Compound, Space group, Case, Theory, Result
Al3B5As8, Pm, -, HSE06, theoretical band gap 0.00 eV
Li8O6Ti, P6_3cm, -, PBEsol, volume 9.5 Å³/atom
PbMnTi2O6, P4/mmm, -, MACE-MPA-0 (machine-learned potential), elastic constant C11 263.7 GPa; elastic constant C12 144.2 GPa; elastic constant C13 116.0 GPa; elastic constant C33 285.7 GPa; elastic constant C44 -2.41 GPa
HfLaNO2, Pmma, -, MACE-MPA-0 (machine-learned potential), volume 14.1 Å³/atom
Ta7W, Im-3m, "biaxial ε_∥ = +4.5%, (001) plane", MACE-MPA-0 (machine-learned potential), "energy relative to the unstrained cell 42.22 meV/atom; mean in-plane stress, positive in tension 7.376 GPa"
Al2BiSe4, P4/nnc, -, r2SCAN, theoretical smallest direct gap 2.687 eV
BaO6PbSnTi, F-43m, "+2.4% strain along the [001] axis, no transverse cell relaxation", HSEsol, theoretical smallest direct gap 4.006 eV
Hf2Zr2N3, R3m, -, TPSS, density of states within about 0.2 eV of the Fermi level 0.638 states/eV per atom